Within r2SCAN+rVV10, one CH4 molecule on free-standing monolayer h-BN with a ten-atom hole (two fused rings) whose 8 rim atoms each carry one H (TS geometry for translocation, relaxed defect not the same on both sides, one termed the upper side) is found to have a 13th highest normal-mode frequency of the guest in the harmonic, frozen-sheet approximation of 128 1/cm and an imaginary wavenumber along the reaction path (frozen sheet) of 123 1/cm.

Within r2SCAN+rVV10, one H2 molecule on free-standing graphene with a divacancy (permeation TS) (remark: the molecule can also react with the sheet) is found to have a harmonic frequency of the adsorbate's highest mode (frozen substrate) of 4678 1/cm, a harmonic frequency of the adsorbate's 2nd highest mode (frozen substrate) of 1856 1/cm, a fixed-sheet ν̃_harm of the 3rd highest guest mode of 1162 1/cm, a 4th highest normal-mode frequency of the guest in the harmonic, frozen-sheet approximation of 1066 1/cm, a 5th highest normal-mode frequency of the guest in the harmonic, frozen-sheet approximation of 855 1/cm and an imaginary wavenumber along the reaction path (frozen sheet) of 1002 1/cm.